Simulation summary

| formula | space group | case | method | remark | result |
|---|---|---|---|---|---|
| tetragonal Pd3Au | No. 139 | point defect Au_Pd⁰ (site 2 of 2), 32 atoms per supercell | r²SCAN | - | average outward breathing displacement of the defect's nearest neighbours 0.016 Å; largest displacement magnitude among host-lattice atoms 0.020 Å |
| (101) tetragonal Ti4Pd4Au3 surface | No. 139 | thickness t = 9.9 Å | GGA-PBEsol | - | specific surface energy 2.3 J/m^2 |
| orthorhombic VRh5 | No. 65 | - | r²SCAN | - | unit-cell edge length a 3.783 Å; unit cell dimension b 11.29 Å; unit cell dimension c 3.805 Å; ρ 11.56 g/cm^3; mean nearest-neighbour (NN) spacing 2.631 Å; minimum nearest-neighbour distance 2.619 Å |
| GeSi3C3Sn | Amm2 | (010) surface, 6.9 Å film | r²SCAN | - | calculated energy gap 0.0 eV |
| Pt2NiAg | - | (11-20)-oriented slab, roughly 8 Å in thickness, outermost Ag sites occupied by Zn | HSE | doubtful | WF 4.4 eV |
| (110) tetragonal Mn2CoAl surface | No. 99 | thickness t = 4.0 Å | GGA-PBEsol | doubtful | electronic density of states near the Fermi level (within about 0.2 eV) 0.960 states/eV per atom; spin polarisation of the electronic states near the Fermi level 18.48 %; maximum local spin moment 2.663 μB |
| tetragonal Rh3Ni3Cu2Al8 | No. 123 | point defect Ni_Cu⁰, 32 atoms per supercell | r²SCAN | - | electronic density of states near the Fermi level (within about 0.4 eV) 0.386 states/eV per atom |
| Cr3Mn3O8 | C2/m | neutral O vacancy (site 2 of 3), 28-atom cell, from the pure elements | r²SCAN+rVV10 | not the ground state; doubtful: it includes the strain energy of another functional's geometry | formation energy E_f 5.4 eV |